crystal; symmetry; case; method; Bader charge of Ar [e]; Bader volume of Ar [Å³]
iridium monosilicide (IrSi); Pnma, No. 62; Arᵢ migration, on the way Ar takes a site of Si and pushes that atom out, at the highest saddle for diffusion within the (001) plane, Ar next to 3 Ir and 3 Si, host Ir/Si displaced off the lattice sites; r²SCAN; -0.14; 14.0